Computed values

the 2D heterostructure ZrNI/MoₓW₁₋ₓS₂ (x = 0.75) was studied in HSE06 with r2SCAN's spin-orbit shift, where its theoretical energy gap of the bottom layer equals 2.06 eV and its theoretical energy gap of the top layer equals 1.17 eV.
Within HSE06 with r2SCAN's spin-orbit shift, the 2D heterostructure MoₓW₁₋ₓS₂ (x = 0.75)/HfSe₂ is found to have a theoretical energy gap of the bottom layer of 1.13 eV and a theoretical energy gap of the top layer of 2.06 eV.
Within HSE06 with r2SCAN's spin-orbit shift, In2Se3-oct on SnS2 is found to have a theoretical energy gap of the bottom layer of 2.46 eV and a theoretical energy gap of the top layer of 1.50 eV.
Within HSE06 with r2SCAN's spin-orbit shift, the 2D heterostructure In2Se3-oct/BiITe is found to have a theoretical energy gap of the bottom layer of 1.17 eV and a theoretical energy gap of the top layer of 1.50 eV.
Within HSE06 with r2SCAN's spin-orbit shift, the 2D heterostructure ZrNCl/PtTeS is found to have a theoretical energy gap of the bottom layer of 1.23 eV and a theoretical energy gap of the top layer of 2.88 eV.
the 2D heterostructure ZrNCl/MoₓW₁₋ₓS₂ (x = 0.75) was studied in HSE06 with r2SCAN's spin-orbit shift, where its theoretical energy gap of the bottom layer equals 2.06 eV and its theoretical energy gap of the top layer equals 2.88 eV.
Within HSE06 with r2SCAN's spin-orbit shift, the 2D heterostructure In2Se3-oct/antimonene (remark: unreliable, as it has next to no gap) is found to have a theoretical energy gap of the bottom layer of 1.47 eV and a theoretical energy gap of the top layer of 1.50 eV.
Within HSE06 with r2SCAN's spin-orbit shift, the 2D heterostructure GaSe/Sb₂Te₃ is found to have a theoretical energy gap of the bottom layer of 0.718 eV and a theoretical energy gap of the top layer of 2.98 eV.
Within HSE06 with r2SCAN's spin-orbit shift, ZrSSe on HfNI is found to have a theoretical energy gap of the bottom layer of 1.37 eV and a theoretical energy gap of the top layer of 1.38 eV.
the 2D heterostructure WTe₂/ZrSe₂ was studied in HSE06 with r2SCAN's spin-orbit shift (remark: unreliable, as it has next to no gap), where its theoretical energy gap of the bottom layer equals 1.08 eV and its theoretical energy gap of the top layer equals 1.14 eV.
the 2D heterostructure HfSeS/MoSe₂ was studied in HSE06 with r2SCAN's spin-orbit shift, where its theoretical energy gap of the bottom layer equals 1.79 eV and its theoretical energy gap of the top layer equals 1.41 eV.
Within HSE06 with r2SCAN's spin-orbit shift, the 2D heterostructure In2Se3-tet/BiI₃ is found to have a theoretical energy gap of the bottom layer of 2.16 eV and a theoretical energy gap of the top layer of 1.50 eV.
the 2D heterostructure InOCl/PtSSe was studied in HSE06 with r2SCAN's spin-orbit shift, where its theoretical energy gap of the bottom layer equals 2.11 eV and its theoretical energy gap of the top layer equals 4.25 eV.
the 2D heterostructure PtSTe/ZrSe₂ was studied in HSE06 with r2SCAN's spin-orbit shift (remark: unreliable, as it has next to no gap), where its theoretical energy gap of the bottom layer equals 1.08 eV and its theoretical energy gap of the top layer equals 1.23 eV.
phosphorene on Cu2WS4 was studied in HSE06 with r2SCAN's spin-orbit shift, where its theoretical energy gap of the bottom layer equals 2.48 eV and its theoretical energy gap of the top layer equals 1.55 eV.
Within HSE06 with r2SCAN's spin-orbit shift, the 2D heterostructure PtTe₂/GeSe is found to have a theoretical energy gap of the bottom layer of 1.82 eV and a theoretical energy gap of the top layer of 0.646 eV.
Within HSE06 with r2SCAN's spin-orbit shift, SnS on Mo0.5W0.5S2 is found to have a theoretical energy gap of the bottom layer of 2.05 eV and a theoretical energy gap of the top layer of 2.13 eV.
the 2D heterostructure GaSe/HgI₂ was studied in HSE06 with r2SCAN's spin-orbit shift, where its theoretical energy gap of the bottom layer equals 2.56 eV and its theoretical energy gap of the top layer equals 2.98 eV.
Within HSE06 with r2SCAN's spin-orbit shift, the 2D heterostructure SnO/BiITe is found to have a theoretical energy gap of the bottom layer of 1.17 eV and a theoretical energy gap of the top layer of 3.96 eV.
Within HSE06 with r2SCAN's spin-orbit shift, the 2D heterostructure Sb₂Te₃/MoO₃ (remark: unreliable, as it has next to no gap) is found to have a theoretical energy gap of the bottom layer of 3.04 eV.
BN on ZrS3 was studied in HSE06 with r2SCAN's spin-orbit shift, where its theoretical energy gap of the bottom layer equals 2.01 eV and its theoretical energy gap of the top layer equals 5.65 eV.